First-principles data

With r2SCAN+D3(BJ), we obtain for a two-dimensional structure of CdI2-type SiS2 [P-3m1] (2-layer slab) an ionization potential of 6.7 eV. With r2SCAN, we obtain for a (0 1 0) slab of K2Li2HfSe4 [C2/m] (d_slab = 4.0 Å) an ionization potential of 4.9 eV.